| crystal | space group | case | functional | result |
|---|---|---|---|---|
| TiNbO4 | Cmmm | - | GGA-PBEsol | density of states N(E) averaged over approximately EF ± 0.2 eV 0.569 states/eV per atom |
| Sn3C2Ge | P63mc | - | revTPSS | density of states N(E) averaged over approximately EF ± 0.4 eV 0.227 states/eV per atom |
| ZnBiF6 | R-3 | -2.4% axial strain in the [0001] direction | GGA-PBE | density of states N(E) averaged over approximately EF ± 0.2 eV 0.262 states/eV per atom; strain energy 0.964 meV per atom; σ_uniaxial (tensile > 0) -0.766 GPa |
| Sc2GeSiO7 | Cm | - | SevenNet-0 (machine-learned potential) | polycrystalline shear modulus in the Voigt-Reuss-Hill approximation 57.34 GPa; Young's modulus (Voigt–Reuss–Hill average) 151.7 GPa; Poisson's ratio (Voigt–Reuss–Hill average) 0.323; polycrystalline longitudinal elastic wave velocity vl 7.694 km/s; polycrystalline transverse sound velocity 3.935 km/s; Debye temperature derived from elastic moduli 568.0 K |